DFT results

formula	symmetry	functional	remark	energy of mixing from PtB and RhB in the I4/mmm structure [meV/atom]
orthorhombic platinum rhodium boride (PtRhB$_{2}$)	No. 22	RPA@r²SCAN	doubtful: the cell and its end members may not have kept one structure	12.09